Calculated properties

DD-RSH-CAM predicts that an Ag substitutional on Nb in rhombohedral LiNbO3 (R3c, rhombohedral) has a minimum Ag–O interatomic distance in charge state -4 of 2.22 Å and a Δr(Ag) from the lattice site, q = -4 of 0.08 Å.
DD-RSH-CAM gives an Ag substitutional on Al in MgAl2O4 spinel (Fd-3m, cubic) (remark: this charge state isn't settled) a minimum Ag–O interatomic distance in charge state +2 of 1.95 Å, a Δr(Ag) from the lattice site, q = +2 of 0.00 Å, a minimum Ag–O interatomic distance in charge state +1 of 1.97 Å, a Δr(Ag) from the lattice site, q = +1 of 0.00 Å, a minimum Ag–O interatomic distance in charge state 0 of 2.10 Å and a Δr(Ag) from the lattice site, q = 0 of 0.00 Å.